Calculated properties

Crystal; Case; Functional; Mean Born charge of thulium [e]; Mean Born charge of hafnium [e]; Mean Born charge of oxygen [e]
tetragonal (P42/nmc) HfO2 with Tm on 6.25% of the cation sites and compensating vacancies on 1.56% of the O sites; stress-free, one quasi-random Hf30Tm2O63 cell; r2SCAN+rVV10; 3.95; 5.25; -2.63